Calculated properties

crystal	space group	case	method	result
NaAuO2	C2/m	-	MACE-MPA-0 (machine-learned potential)	atomic volume 14.3 A^3/atom
lithium tantalum niobium oxide (Li2TaNbO6)	#5	ε_biax = -2.25% in the (001) plane	r2SCAN meta-GGA	strain energy Es 11.17 meV per atom; mean in-plane stress σ∥ (positive = tensile) -6.960 GPa